First-principles data

WC gives cobalt disilicide (I4/mmm) (at 4 GPa) (remark: doubtful: it includes the strain energy of another functional's geometry) an enthalpy relative to the P-3m1 phase of 57.55 meV per atom.